Simulation summary

According to r²SCANh, NiMoF6 (R-3) (remark: doubtful) has a calculated widest gap near the Fermi level of 1.705 eV.
According to LC-ωPBE, Cd4HfSnO8 (cadmium hafnium tin oxide) (P2/m, No. 10) has a calculated widest gap near the Fermi level of 7.884 eV and a calculated gap between filled and empty levels of 7.884 eV.
According to HISS, O substituting for F in cubic Rb2TiF6 (Fm-3m) (1 in 24) has a calculated widest gap near the Fermi level of 4.393 eV, a calculated gap between filled and empty levels of 0.000 eV, a net spin moment of the cell of 1 μB and a largest spin moment on one atom of 0.911 μB.
At the MS0 level, Cd4AsSe2I (I-42m) shows a calculated widest gap near the Fermi level of 0.752 eV and a calculated gap between filled and empty levels of 0.752 eV.